Calculated properties

formula & functional & energy change from the start [eV] \\
\hline
Si: silicon with 1 B added and 3 Si removed, structure f8b900 & PBEsol & -1.61 \\
InSe: monolayer InSe with 3 O and 1 Se added, structure 9dacbf & PBEsol & -5.39 \\
HfO2: monoclinic HfO2 with 3 O added, in charge state −2, structure b6f5c7 & PBEsol & -0.57 \\
ZrO2: monoclinic ZrO2 with 1 C added and 3 O removed, in charge state −1, structure 0b9bea & PBEsol & -0.77 \\
GaN: GaN with 1 Mg, 2 O and 1 H added, and 1 N removed, in charge state −2, structure bc24a8 & PBEsol & -1.78 \\
SiC: 4H-SiC with 2 C added and 1 Si removed, structure 0620be & PBEsol & 0.80 \\
MgO: MgO with 1 C, 1 O and 3 H added, and 1 Mg removed, in charge state +1, structure ccb81b & PBEsol & -0.02 \\
SiO2: α-quartz with 3 O added, in charge state −2, structure af7c7e & PBEsol & -0.01 \\
Al2O3: the α-Al2O3(0001) surface with 2 Al and 2 F added, and 1 O removed, structure ba6846 & PBEsol & -0.44 \\
Cu: the Cu(111) surface with 2 Cu and 1 Si added, structure 75486d & r2SCAN & -0.15 \\
TiN: the TiN(001) surface with 2 Cl and 1 H added, and 1 Ti removed, structure 2e0403 & PBEsol & 0.18 \\
GaAs: GaAs with 1 As, 1 Zn and 1 H added, and 2 Ga removed, in charge state −2, structure dd3fdb & PBEsol & -3.01 \\
In2O3: In2O3 with 4 F added and 1 O removed, in charge state −1, structure 62d910 & PBEsol & 0.16 \\
C: diamond with 1 S, 2 Si and 1 H added, and 3 C removed, in charge state −1, structure d32ae6 & r2SCAN & -1.31 \\
MoTe2: monolayer MoTe2 with 3 Mo added, structure 429b9e & r2SCAN & -0.57 \\